beta-gallium oxide [C2/m], sulfur-iron pair (S_O–Fe_Ga), charge +2, spin 5/2, on the O site with 3 Ga at a mean 1.91 Å and the Ga site with 6 O at a mean 2.00 Å, about C1 symmetry, nucleus: O with 3 Ga at 1.88 to 2.11 Å and 1 Fe at 1.95 Å, 1.95 Å from the atom with the most spin by r2SCAN on HSE06 geometries (remark: in a test radical the isotropic part was over 25% off the all-electron value) → ¹⁷O isotropic hyperfine coupling constant -13.3 MHz, axial component of the ¹⁷O hyperfine tensor, (A∥ − A_iso)/2 -3.67 MHz
hydroxylated monoclinic ZrO2(-111), with 4.5 bridging OH per nm², surface Zr atom (bonded to 6 O, and to N of the adsorbate; 1.4 Å below the adsorbate-free surface's top heavy atom; one of 2 alike) beside intact adsorbed Hf(NEtMe)4, coverage 0.75 per nm² by r2SCAN on r2SCAN+rVV10 geometries (remark: at best metastable, as a reacted form is lower; a bond of the surface opens) → ground-state Bader charge of Zr 2.65 e, net Bader charge of the core-ionized zirconium atom, core-hole charge included 2.66 e, spread of the Zr 3d5/2 initial-state shifts across like atoms (highest minus lowest) 0.22 eV
reconstructed, initially unterminated m-HfO2(001) with 2 F substituting for each O (11.4 per nm²), recoil ejection of HfF from the surface, HfF (bridging ligands included) given a 20.23 eV kick normal to and out of the surface, 2 Hf-O, 4 Hf-F and 1 F-Hf bonds to the surface, Hf lying 1.22 Å below the top atom, 1.06 nm² lateral cell, 0 K, one MD run, desorbing fragment = kicked atoms with retained ligands, minus any that broke loose by r2SCAN molecular dynamics (remark: may be off, as the trajectory didn't conserve energy well) → perpendicular kinetic energy of the ejecting fragment, t = 131.63 fs 3.23 eV, perpendicular kinetic energy of the ejecting fragment, t = 159.53 fs 2.56 eV, perpendicular kinetic energy of the ejecting fragment, t = 192.32 fs 2.17 eV, perpendicular kinetic energy of the ejecting fragment, t = 231.48 fs 1.48 eV, perpendicular kinetic energy of the ejecting fragment, t = 271.25 fs 1.36 eV, perpendicular kinetic energy of the ejecting fragment, t = 310.25 fs 1.79 eV
amorphous oxide with a metal composition of In:Ga:Zn = 2:1:3, O atom (bonded to 1 In, 1 Ga and 1 Zn; 3.03 Å from the defect) at an O vacancy (charge +2; the missing O was bonded to 2 Ga and 2 Zn; nearest metals Ga at 1.9 Å, Zn at 2.4 Å, Ga at 2.4 Å, Zn at 2.5 Å and Zn at 3.6 Å) by r2SCAN (remark: such values missed their lab check; a learned potential made the glass; includes a lasting rearrangement of the glass) → ¹⁷O quadrupolar coupling constant C_Q 5.44 MHz, electric-field-gradient (EFG) asymmetry η 0.55
aqueous reaction in which water splits the Si-O bond of the Zr-silicate cluster SiF3-OZr(OH)3, microsolvated by 3 additional waters, in pure water, associative channel, not the lowest located by r2SCAN-D4/SMD//B3LYP-D4 (remark: this method missed its lab check; the metal has fewer neighbors than in many solids, so may react far more easily than its film; the metal may hold too few waters; forms with a further bridge, which can be much lower, were left out) → Gibbs free energy barrier at 25 °C (largest rise from the reactants or any preceding minimum) 46.2 kJ/mol
(-111)-oriented β-ZrF4 surface, ligand transfer F* + B(CH3)3 → CH3* + BF(CH3)2, which hands CH3 to a top Zr atom (originally bonded to 6 F), periodic surface cell, 1.80 nm² in area by rev-vdW-DF2//r2SCAN+rVV10 (remark: not checked against measurements) → reactant adsorption energy before reaction (negative means binding) -0.26 eV, ΔE (separated reactants → separated products) 0.89 eV, energy of reaction from the isolated reactants to the adsorbed products, without desorption 0.58 eV, desorption energy of the product molecule 0.31 eV
bare (0001) surface of α-Al2O3, Si atom (bonded to 2 H and 2 N, and to O of the surface) of intact adsorbed SiH2(NMe2)2, adsorbed at a surface density of 0.73 × 10¹⁴ per cm² by PBEsol ΔSCF on r2SCAN+rVV10 geometries (remark: its lab check passed, but had no case like this; partly dissociated, with a bond stretched by over 18%; a bond of the surface opens) → Si 2p3/2 binding energy (referenced to the vacuum level of the adsorbate-free surface, calibrated to one measured line) 106.47 eV
platinum (Pt) [Fm-3m], substitutional Pd on the Pt site at the 1/2⟨110⟩ 60° dislocation, 1/2⟨110⟩(111) slip system, dislocation line along ⟨110⟩, one defect every 8.3 Å along the dislocation by PBEsol (remark: the same calculation in r2SCAN missed its lab check in other metals) → E_b to the dislocation, positive if attractive 0.03 eV
GaAs(100)-(2 × 2) As-dimer surface, each dimer holding one H, etch step *Ga + *AsH + HCl(g) + H2O(g) → *Ga-Cl + *AsH-H + H2O(g) (HCl splitting its H-Cl bond over Ga and AsH, with H2O as the proton's relay), periodic surface cell, 1.28 nm² in area by r2SCAN+rVV10 (remark: not checked against measurements) → E_a from the adsorbed state 0.85 eV, transition-state energy vs. reactants at infinite separation 0.08 eV, reverse activation energy from the adsorbed products 1.13 eV
wet chemical oxidation of the Si-Si bond in silicon (cluster model Si(SiH3)(OH)2-SiH3) by aqueous ClO⁻, +3 explicit H2O, 1 M etchant, 1-step oxidation by PBE0-D3(BJ)/SMD//B3LYP-D4 (remark: this method missed its lab check; the change with temperature is unreliable; only the oxidant's O transfer was searched, and its Cl transfer may be much faster) → log10 of the pseudo-first-order Eyring rate constant per bond in s⁻¹ at 80 °C and 1 mol/L etchant 4.4
a-InGaZnO4 (low density, 5.24 g/cc), O atom (neighbours Ga at 1.94 Å (which has 3 O), Zn at 1.95 Å (4 O), In at 2.04 Å (5 O); 2.61 Å from the defect) at an O vacancy with one H 2.1 Å away (charge -1; as H on metal; the missing O was bonded to 2 Ga and 1 Zn; the metals nearest to the vacant site are Ga at 1.4 Å, Ga at 1.4 Å, Zn at 1.9 Å, Ga at 3.8 Å and In at 3.8 Å) by HSE06 ΔSCF on r2SCAN geometries (remark: not checked against measurements; a learned potential made the glass; metals trap two of the electrons, and in HSE06 such forms are almost never as stable as charge +1; without the cell's charged background, about 0.2 eV higher per unit of positive charge) → E_B(O 1s) − ⟨E_B(O 1s, defect-free film)⟩ -0.50 eV
16-formula-unit anatase TiO2 cell containing 1 Bi_Ti and 1 F_O, energetically preferred among sampled configurations, mechanically free, P1 structure by r2SCAN+rVV10 (remark: not checked against measurements; functionals give different space groups) → average bond length d_av of Ti 1.942 Å, shortest Ti–ligand distance 1.819 Å, effective co-ordination number of titanium 5.8, greatest distance of any Ti atom from its ideal site 0.24 Å, average bond length d_av of Bi 2.261 Å, shortest Bi–ligand distance 2.170 Å
amorphous oxide with a metal composition of In:Ga:Zn = 1:3:2, O atom (bonded to 2 In and 1 Ga at 1.83 to 2.20 Å), defect-free quenched configuration #8 by LAK on r2SCAN geometries (remark: such values missed their lab check; a learned potential made the glass) → ¹⁷O quadrupolar coupling constant C_Q 3.17 MHz
surface step CHCCHCHO* + O* → CHCCHCO* + OH* on the (100) face of rhodium by rev-vdW-DF2 (remark: this method missed its lab check) → E_act vs. separately adsorbed reactants 1.43 eV
gas-phase abstraction from Ti(CH3)Cl3 by OH to form Ti(CH2)Cl3 and H2O by r2SCAN-D4//ωB97X-D3(BJ) (remark: the same calculation in ωB97M-V missed its lab check on transition metals' reaction enthalpies) → ΔH_r(T = 298 K) -80.4 kJ/mol
the reaction SiBrN(CH3)2* → SiN(CH3)2* + Br* on Si-terminated C49-TiSi2(021) (axes a < c < b) by rev-vdW-DF2 (remark: this method missed its lab check) → barrier height from the adsorbed reactant to the transition state 0.48 eV
CH3CH2I* → CH2CH2I* + H* on Mo(110) already carrying 1.8 × 10¹⁴ CH2CHCHCH2/cm², slab area 1.12 × 10⁻¹⁴ cm² per cell by rev-vdW-DF2 (remark: not checked against measurements; an adsorbed state may be short-lived; the layer has a lower arrangement that the search missed) → reaction energy for separately adsorbed reactants and products -0.54 eV
Wulff-shaped particle of rock salt (Fm-3m) AlN, Δμ(H2O) of -1.5 eV w.r.t. an isolated water molecule at 0 K, bulk and surface contributions only by one-shot HSE06 on r2SCAN+rVV10 orbitals and geometries (remark: the same calculation in r2SCAN+rVV10 missed its lab check; rough under about 2 nm) → equivalent sphere diameter below which it is more stable than the wurtzite (P63mc) phase (at that phase's density) 1.6 nm
pristine Ge(100) in the p(2×2) buckled-dimer reconstruction after an uptake of 0.8 HCl nm⁻², recoil ejection of H from the surface, momentum imparted along the outward normal to H lying 0.52 Å below the uppermost atom and held to the surface by 1 H-Ge bond, 1.28 nm² surface cell at 0 K by PBEsol on r2SCAN geometries (remark: the same calculation in r2SCAN missed its lab check on differences between elements' cohesive energies) → rigid dissociation energy for loss of neutral H (no atoms relaxed) 3.10 eV
amorphous In-Ga mixed oxide with a molar In-to-Ga ratio of 1:5, O atom (bonded to 3 Ga; 3.62 Å from the defect) at an O vacancy holding one H (charge +1; as H on metal; the missing O was bonded to 1 In and 2 Ga; nearest metals Ga at 1.6 Å, Ga at 2.0 Å, In at 2.5 Å, Ga at 3.3 Å and Ga at 3.6 Å) by r2SCAN (remark: not checked against measurements; a learned potential made the glass; without the cell's charged background, about 0.2 eV higher per unit of positive charge; with the core hole its sign may differ) → initial-state ΔBE(O 1s) vs. the O mean in the defect-free film 0.35 eV, change in the atom's initial-state O 1s binding energy on introducing the defect 0.07 eV
gas-phase oxidative-addition pathway from IrCl(CO)3 + CH3CH2I to Ir(C2H5)ClI(CO)3 by ωB97X-D3(BJ) → C–I distance in the product (broken bond) 3.34 Å, BO_Mayer(C–I) of the broken bond in the product 0.05, d(Ir–C) of the new bond in the product 2.13 Å, Mayer bond order of the product's new iridium–carbon bond 0.80, d(Ir–I) of the new bond in the product 2.66 Å, Mayer bond order of the product's new iridium–iodine bond 0.76
amorphous oxide with a metal composition of In:Ga:Zn = 1:1:4, O atom (neighbours Zn at 1.93 Å (which has 4 O), Zn at 1.98 Å (5 O), Zn at 1.99 Å (4 O), Zn at 2.10 Å (5 O)), sample 5, generated by quenching, no defect introduced, smeared by 1 eV, energy axis anchored to the peak position measured for ZnO by r2SCAN with a full core hole (remark: not checked against measurements; a learned potential made the glass) → maximum cross-section σ_max of the 1st of 2 O K-edge absorption peaks 1.23 Mb, O K-edge absorption cross section at the 2nd of 2 peaks 0.85 Mb
amorphous oxide with a metal composition of In:Ga:Zn = 5:1:6, In atom (bonded to 6 O; 3.44 Å from the defect) at an O vacancy (charge +2; the missing O was bonded to 2 In and 2 Zn; nearest metals In at 2.2 Å, Zn at 2.5 Å, Zn at 2.5 Å, Zn at 2.9 Å and Zn at 3.2 Å) by r2SCAN (remark: not checked against measurements; a learned potential made the glass; includes a lasting rearrangement of the glass; without the cell's charged background, about 0.2 eV higher per unit of positive charge; with the core hole its sign may differ) → initial-state ΔBE(In 1s) vs. the In mean in the defect-free film -0.16 eV, change in the atom's initial-state In 1s binding energy on introducing the defect 0.05 eV
subsurface interstitial F under the N-terminated ε-TaN(10-11) surface, 1.2 F atoms/nm², most stable site up to 2.15 Å deep by rev-vdW-DF2 (remark: metastable, as a structure with a displaced host atom lies lower) → frequency ν of the softest of the three localized F modes with the host held fixed 483 cm^-1, middle of the three vibrational frequencies of F (host atoms fixed) 520 cm^-1, largest of the three fluorine vibration frequencies in the rigid-lattice approximation 524 cm^-1